Calculated properties

At the DFT-HSE06 level, Al_C-Mg_C in diamond (carbon) (charge +1, spin 1, about C3v symmetry, nucleus: C with 4 C at 1.53 to 1.54 Å, 2.39 Å from the atom with the most spin, mean of 6 alike) shows an isotropic HFCC for ¹³C of 11.2 MHz, a ¹³C anisotropic hyperfine parameter b (A∥ = a + 2b) of 2.35 MHz, an integrated spin magnetization in the atom's Voronoi volume of 0.033 electrons, a s-orbital spin population in the atom's PAW sphere of 0.004 electrons and a local p-channel spin population (PAW-sphere projection) of 0.022 electrons.
According to DD-PBE0 on HSE06 geometries, B_Si-Ge_Si in 4H-silicon carbide (#186) (4H polytype, charge 0, spin 1/2, on the hexagonal site of Si and the hexagonal site of Si, about C1 symmetry, nucleus: C with 3 Si at 1.86 Å, with the most spin) has an isotropic HFCC for ¹³C of 72.7 MHz, a ¹³C anisotropic hyperfine parameter b (A∥ = a + 2b) of 49.8 MHz and an integrated spin magnetization in the atom's Voronoi volume of 0.550 electrons.